[r2SCAN meta-GGA] PbAu2O4 (1 1 0) (I4_1/a) (remark: may be polar): surface energy per unit area = 1.07 J m-2
[DFT-LDA] rock-salt TaC (Fm-3m), (100) surface: surface energy per unit area = 1.98 J m-2 [experimental value: TaC (phase not stated): mean surface energy 1.29 J/m² (1373 K)]
[r2SCAN meta-GGA] YNi3Cu2 (21-30) (P6/mmm), spin polarization neglected: surface energy per unit area = 1.98 J m-2
[r2SCAN meta-GGA] Ti3AlB3Sb (P-6m2), (0001) surface: surface energy per unit area = 0.04 J m-2
[r²SCAN+rVV10] CaMgTe2 (1 0 3) (I-42d) (remark: perhaps lowered by a distortion): surface energy per unit area = 0.44 J m-2
[r2SCAN meta-GGA] MgCu3 (R3m), (10-14) surface: surface energy per unit area = 1.46 J m-2
[r2SCAN meta-GGA] Mn5Ga2Al (1 0 0) (I4/mmm): surface energy per unit area = 1.48 J m-2
[r2SCAN meta-GGA] LiTl2In3F12 (0001) (R-3m): surface energy per unit area = 0.17 J m-2